According to SevenNet-l3i5 (machine-learned potential), InLiO in P4/mmm, tetragonal (biaxially strained by -2.25% in the (001) plane) has an energy relative to the unstrained cell of 8.519 meV/atom and a mean in-plane stress, positive in tension of -4.694 GPa.

According to PET-MAD-S 1.6 (machine-learned potential), Pb2SnTiO6 in P4mm (+2.4% uniaxial strain along [110], other dimensions held) has an energy relative to the unstrained cell of 5.424 meV/atom and a uniaxial stress, positive in tension of 5.250 GPa.

At the PBEsol level, ordered In₀.₅Ga₀.₅Te in I222, orthorhombic (biaxially strained by +2% in the (010) plane) shows an energy relative to the unstrained cell of 3.812 meV/atom and a mean in-plane stress, positive in tension of 1.028 GPa.

At the PET-OMat-S (machine-learned potential) level, BeO in F-43m (+0.8% biaxial strain in the (111) plane) shows an energy relative to the unstrained cell of 1.524 meV/atom and a mean in-plane stress, positive in tension of 4.127 GPa.